W2MoLa3N6 (C2/m); r2SCAN; B0 194 GPa
Al5InSb6 (Pm), aluminum-site zinc (ZnAl) (site 3 of 5), 1 of 10 replaced; LDA; computed largest energy gap near the Fermi level 0.853 eV; computed energy gap between occupied and unoccupied states 0.000 eV
WSe3 (Cmcm); rSCAN (remark: doubtful: it includes the strain energy of another functional's geometry); formation energy per atom 0.0 eV per atom
Ga6PAs5 (P31m), arsenic-site tin (SnAs) (site 2 of 2), 1 of 15 replaced; HSE06 (remark: doubtful: it includes the strain energy of another functional's geometry); substitution energy 2.2 eV
AlRh2Ta(110) surface (P4/mmm), t_film = 10.2 Å; HSE06; DOS within ~0.2 eV of EF 0.473 states/eV per atom
In4Ag(110) surface (I4/m), t_film = 9.8 Å; HSE06 (remark: doubtful: the k-mesh, or the interpolation on it, may be too coarse); DOS within ~0.2 eV of EF 0.379 states/eV per atom
Hf3TiIn (Cmcm), (001) surface, 6.5 Å film; r2SCAN; average nearest-neighbor distance ⟨dNN⟩ 2.939 angstrom; film thickness measured between the outermost atomic centers 4.626 angstrom; shortest interatomic contact 2.790 angstrom
CoNbTi2(110) surface (P4/mmm), t_film = 6.4 Å; LDA; DOS within ~0.2 eV of EF 1.398 states/eV per atom
Mn7CrCo4Ge4 (P-43m); LDA (VWN) (remark: doubtful: it includes the strain energy of another functional's geometry); formation energy referenced to the F-43m phases of Cr2CoGe and Mn2CoGe -11.40 meV/atom
Rh9La3B2Sb (P-3m1); AM05; DOS within ~0.4 eV of EF 0.710 states/eV per atom
CuPt8 (I4/mmm), neutral hydrogen in an interstitial position (H_i), 27-atom host supercell; HSE06; DOS within ~0.4 eV of EF 0.748 states/eV per atom
MgRuIn2 (Cmcm), (110) surface, 9.7 Å film; r2SCAN; E_vac − EF 3.7 eV